Calculated properties

formula & symmetry & system & method & remark & result \\
\hline
Li$_4$PtIrO$_6$ & C2, no. 5 & - & DFT (r2SCAN) & - & zz component of the Ir electric-field-gradient tensor in its principal axis system -31.6 ×10²¹ V/m²; Ir quadrupolar asymmetry parameter η$_Q$ 0.01; Ir NQCC (absolute value) 623 MHz; highest pure quadrupole resonance frequency of iridium 312 MHz \\
Cs2CeAu2Se4 & C2/m & - & r2SCAN+rVV10 & - & Au NQCC (absolute value) 309 MHz; highest pure quadrupole resonance frequency of gold 155 MHz \\
MnP2S6 & C2 & - & r2SCAN+rVV10 & - & rms atomic displacement of manganese per Cartesian direction at 298 K 0.092 angstrom; rms atomic displacement of phosphorus per Cartesian direction at 298 K 0.093 angstrom; rms atomic displacement of sulfur per Cartesian direction at 298 K 0.109 angstrom \\
SrGeS2 & Pmc21 & - & DFT (r2SCAN) & - & F$_{vib}$(200 K) 8 meV atom⁻¹ \\
RbReCl6 & C2/c & - & DFT (r2SCAN) & - & spin wave stiffness parameter D$_{sw}$ 328 meV Å²; exchange stiffness 1.3 pJ/m \\
AuZn(110)/BiAlO$_3$(11$\bar{2}$0) & - & - & r2SCAN+rVV10 with HSE06 band edges & this method failed a lab check: a barrier's change between two metals on one substrate & Φ$_{Bn}$ 0.82 eV \\
HfMoAl & Amm2, no. 38 & - & DFT (r2SCAN) & - & spectral width of the indefinite-permittivity range 0.00 eV \\
V$_2$Co$_2$Pd & P4/mbm, no. 127 & - & r2SCAN with spin–orbit coupling & - & MAE density 0.33 MJ/m³; E$_{MAE}$ 0.064 meV per magnetic atom \\
Pt$_4$Cu$_{15}$Au & P4/mmm, no. 123 & Au-197 Mossbauer data & DFT (r2SCAN) & - & quadrupole splitting (QS) at the Au site -0.02 mm/s \\
In$_{0.0625}$Al$_{0.9375}$N/In$_{0.1875}$Ga$_{0.8125}$N heterojunction (substrate: GaN(0001)) & - & - & HSE06 with spin–orbit coupling & this method failed a lab check: barrier for holes & valence-band edge of In$_{0.0625}$Al$_{0.9375}$N above that of In$_{0.1875}$Ga$_{0.8125}$N -0.703 eV \\
Ba$_2$LaNbO$_6$ & C2/m, no. 12 & La antisite on the Ba site, in the growth that favours it most & r2SCAN with HSE06 band edges & further charges may be stable & formation energy in the +1 charge state with the Fermi level at the valence band maximum -3.04 eV; formation energy in the 0 charge state with the Fermi level at the valence band maximum 1.19 eV \\
Mg$_2$Ir$_2$In & Immm, no. 71 & - & DFT (r2SCAN) & - & zz component of the Ir electric-field-gradient tensor in its principal axis system -28.1 ×10²¹ V/m²; Ir quadrupolar asymmetry parameter η$_Q$ 0.32 \\